Calculated properties

Task: estimate the LDA result for Ti2CoIn (F-43m, cubic).
Answer: volume 15 Å³/atom

Task: estimate the vdW-DF2 result for ordered In0.5Al0.5P (P-4m2, tetragonal).
Answer: volume 25 Å³/atom

Task: estimate the WC result for SrAu2Sn2 (I4/mmm).
Answer: volume 25 Å³/atom

Q: What does r2SCAN+D3(BJ) give for MoReS3Se (P3m1, trigonal)?
A: The volume is 18 Å³/atom.